Computed values

Compound; Case; Theory; Remark; Stacking energy relative to AbbA BcA [meV per unit cell]; Interlayer distance between facing atomic planes [Å]; Δφ (electrostatic potential in vacuum, above minus below) [mV]
bilayer of ZrSSe (Se-Zr-S from the bottom) on GaSe with its upper layer shifted 5/6 of the cell's long diagonal from AbbA AbC stacking; sites lettered from the bottom, anions in capitals, strained to a common lattice, AbbA BcA is at 1/3; r²SCAN+rVV10; not checked against measurements; 48.63; 3.566; -29.9
parallel bilayer of CdI2-type ZnBr2 on GaSe midway between AbbA BcA and AbbA CaB stacking; sites lettered from the bottom, anions in capitals, strained to a common lattice; r²SCAN+rVV10; not checked against measurements; 12.57; 3.422; 66.8